Simulation summary

formula & case & theory & result \\
\hline
α-Al₂O₃ & C-Si pair (C_O–Si_Al), q = -1, point group C1 & PBEsol at r²SCAN's lattice & C–Si bond length at the defect 1.729 angstrom \\
α-quartz SiO₂ & C-Sn pair (C_O–Sn_Si), q = -1, point group C1 & HSE06 at r²SCAN's lattice & C–Si bond length at the defect 1.779 angstrom \\
Si & C interstitial, 0 charge state, C_2v configuration & r2SCAN & smallest bond length r(C–Si) at the defect centre (64-site cell, one-point Brillouin-zone sampling) 1.734 angstrom; net integrated spin magnetization 0 μ_B \\
β-Si₃N₄ & C-vacancy pair (C_N–V_N), Cs geometry, charge q = 0 & RPBE at r²SCAN's lattice & smallest bond length r(C–Si) at the defect centre 1.694 angstrom \\